Computed values

At the r2SCAN+SOC level, NbRhAs<sub>2</sub> (Pnma) shows an average DOS within approximately ±0.4 eV of the Fermi level of 0.454 states/eV per atom.
At the HSE level, half-Heusler NaCdAs(110) (18.4 Å thick film) shows a theoretical VBM–CBM gap of 0.56 eV.
According to PET-MAD-S 1.6 (machine-learned potential), RbScF<sub>2</sub>Cl<sub>2</sub> (P4/mmm) has a bulk elastic modulus of 44 GPa.
At the OFR2 level, IrAuSn4 (P4/mmm) shows an average DOS within approximately ±0.2 eV of the Fermi level of 0.371 states/eV per atom.
At the r²SCAN level, SrOs<sub>2</sub>O<sub>6</sub>(10-11) (P-31m) (6.8 Å thick film) shows a theoretical minimum direct band gap of 0.246 eV.
At the GGA-PBEsol level, WMo<sub>2</sub>Si<sub>6</sub> (Fmmm) shows a formation energy from the elements of -0.55 eV per atom.
According to HISS, a neutral vacancy on the vanadium sublattice (v<sub>V</sub>) in Na<sub>2</sub>NiVF<sub>7</sub> (Imma) (44 atoms/cell) (remark: not the ground state) has a theoretical widest band gap in the vicinity of the Fermi level of 3.270 eV, a theoretical HOMO-LUMO energy gap ΔE<sub>HL</sub> of 3.270 eV, a net magnetic moment of the simulation cell (spin only) of 11 Bohr magnetons and a largest local magnetic moment (spin contribution) of 1.786 Bohr magnetons.
At the SOGGA level, the (100) surface of BeAg2SnTe4 (I-42m) (9.1 Å film) (remark: doubtful: it includes the strain energy of another functional's geometry) shows a surface energy σ of 0.50 J m⁻².
According to HISS, Fe<sub>5</sub>Co<sub>3</sub>Pt<sub>2</sub>(110) (P4/mmm) (7.7 Å thick film) (remark: doubtful) has a DOS spin polarization near E<sub>F</sub> of 5.57 %.
According to PET-OMat-S (machine-learned potential), a neutral Sb antisite on the Ga site (SbGa) (site 5 of 5) in InGa<sub>5</sub>AsSb<sub>5</sub> (P3m1) (pure-element reservoirs, 36-atom supercell) has a defect formation energy of 1.50 eV.
At the vdW-DF3-opt1 level, a neutral Cd interstitial in Cd4Hg3Te7 (Imm2) (28-atom cell, from the pure elements) (remark: doubtful: it includes the strain energy of another functional's geometry) shows a defect formation energy of 0.69 eV.
At the GGA-PBEsol level, Ti<sub>6</sub>VMoC<sub>4</sub> (R3m) shows an average DOS within approximately ±0.4 eV of the Fermi level of 0.749 states/eV per atom.
At the PET-OMAD-S (machine-learned potential) level, Ba<sub>2</sub>H<sub>3</sub>I(11-20) (P-3m1) (4.4 Å thick film) shows a surface energy σ of 0.34 J m⁻².
At the HISS level, Co<sub>5</sub>Cu (P-6m2) (remark: doubtful: the run may have ended in a false, metastable or unconverged electronic or spin state) shows an average DOS within approximately ±0.2 eV of the Fermi level of 0.390 states/eV per atom, a DOS spin polarization near E<sub>F</sub> of -49.58 % and a largest local magnetic moment (spin contribution) of 2.101 Bohr magnetons.
According to GGA-PBEsol, a neutral Cd vacancy (next to 1 S and 3 Te) in Mg3Cd3S4Te2 (P3m1) (48-atom cell, from the pure elements) (remark: doubtful) has a defect formation energy of 1.61 eV.
According to WC, HfMo<sub>2</sub>N<sub>3</sub>(10-10) (P6<sub>3</sub>22) (13.0 Å thick film) (remark: doubtful: it includes the strain energy of another functional's geometry) has a surface energy σ of 2.69 J m⁻².
At the MACE-MPA-0 (machine-learned potential) level, Zr<sub>5</sub>Fe<sub>4</sub>Rh (P4/mmm) (remark: without LO-TO splitting) shows an ω<sub>max</sub>(Γ) of 226 1/cm.
At the r2SCAN+D3(BJ) level, CaHfO<sub>3</sub>(0001) (R-3) (10.1 Å thick film) shows a VBM depth below vacuum of 4.31 eV.
According to r2SCAN+SOC, Ti<sub>3</sub>Ir(010) (Immm) (6.6 Å thick film) has an average DOS within approximately ±0.2 eV of the Fermi level of 1.427 states/eV per atom.
According to LDA, Cs<sub>2</sub>PdTe<sub>2</sub>(010) (Immm) (12.3 Å thick film) has a conduction band minimum below the vacuum level of 3.44 eV.
At the r²SCAN level, Co<sub>3</sub>Ni<sub>8</sub>(100) (C2/m) (7.5 Å thick film) shows a net magnetic moment μ of 1.05 μB/atom.
At the SevenNet-0 (machine-learned potential) level, TiAl<sub>2</sub>(010) (Pmmn) (9.4 Å thick film) shows a surface energy σ of 1.20 J m⁻².
According to GGA-PBEsol, AgZnGa (I4mm) has an average DOS within approximately ±0.4 eV of the Fermi level of 0.231 states/eV per atom.
At the GGA-PBEsol level, a neutral vacancy on the Fe sublattice (VFe) in RuFeP<sub>4</sub> (P2/m) (pure-element reservoirs, 24-atom supercell) shows a defect formation energy of 4.05 eV.